compound; symmetry; functional; highest vibration at Γ, without the longitudinal shift [cm⁻¹]; lowest optical vibration [cm⁻¹]; root-mean-square frequency of the vibrations [cm⁻¹]
C4LiSc3; Immm; DFT (r2SCAN); 1237; 213; 495